{"formula": "Ta2PdS6", "sg": "C2/m", "case": "neutral Pd-on-S antisite defect (site 3 of 3), 27-atom cell, chemical potentials of the pure elements", "xc": "r2SCAN+rVV10", "remark": "doubtful: it includes the strain energy of another functional's geometry", "formation energy E_f [eV]": 1.85}
{"formula": "HfTa2Ge6", "sg": "C222", "case": "neutral vacant Ge site (next to 5 Ge, 3 Hf and 2 Ta), 36-atom cell, chemical potentials of the pure elements", "xc": "GGA-PBEsol", "formation energy E_f [eV]": 2.08}
{"formula": "ordered Zr0.75Hf0.25O2", "sg": "Amm2", "case": "neutral vacant O site (site 2 of 6), 24-atom cell, chemical potentials of the pure elements", "xc": "GGA-PBE", "formation energy E_f [eV]": 5.85}
{"formula": "AlBN2", "sg": "P3m1", "case": "neutral vacant Al site, (0001) biaxial strain ε = -1%, 36-atom cell, relative to the pure elements", "xc": "MACE-MPA-0 (machine-learned potential)", "formation energy E_f [eV]": 4.45}
{"formula": "ordered Hf0.5Zr0.5", "sg": "R-3m", "case": "neutral Hf-on-Zr antisite defect, Zr-rich limit, 32-atom supercell", "xc": "GGA-PBEsol", "formation energy E_f [eV]": -0.09}
{"formula": "AlB2-type TiB2", "sg": "P6/mmm", "case": "neutral B vacancy, 24-atom cell, B-rich", "xc": "GGA-PBEsol", "formation energy E_f [eV]": 3.72}
{"formula": "LiCu3", "sg": "I4/mmm", "case": "neutral vacant Cu site (site 2 of 2), Cu-rich limit, 32-atom supercell", "xc": "MACE-MPA-0 (machine-learned potential)", "formation energy E_f [eV]": 0.92}
{"formula": "Hf2CO", "sg": "R-3m", "case": "neutral Hf vacancy, 28-atom cell, from the pure elements", "xc": "GGA-PBE", "remark": "doubtful: it includes the strain energy of another functional's geometry", "formation energy E_f [eV]": 1.87}
{"formula": "LaRu2Al2B", "sg": "P4/mmm", "case": "neutral Ru-on-Al antisite, 24-atom cell, from the pure elements", "xc": "r²SCAN", "formation energy E_f [eV]": 2.45}
{"formula": "AlGa3PAs2Sb", "sg": "P1", "case": "neutral vacant P site, 32-atom cell, chemical potentials of the pure elements", "xc": "PBE+D3", "remark": "doubtful: it includes the strain energy of another functional's geometry", "formation energy E_f [eV]": 3.08}
{"formula": "Cd4SSeTe2", "sg": "R3m", "case": "neutral vacant Se site, 32-atom cell, chemical potentials of the pure elements", "xc": "GGA-PBE", "formation energy E_f [eV]": 2.67}
{"formula": "alpha-molybdenum diboride", "case": "neutral vacant B site, B-rich limit, 24-atom supercell", "xc": "PET-OMAD-S (machine-learned potential)", "formation energy E_f [eV]": -0.40}